Simulation summary

We ran PBEsol on SnAlCuSe4 (I-4, tetragonal) (-2% isotropic strain within the (001) plane) (remark: without LO-TO splitting) and found that its ω_max(Γ) is 358 cm⁻¹.
We ran PET-OMat-S (machine-learned potential) on SnSiS2Se2 (C2, monoclinic) (remark: without LO-TO splitting) and found that its ω_max(Γ) is 505 cm⁻¹.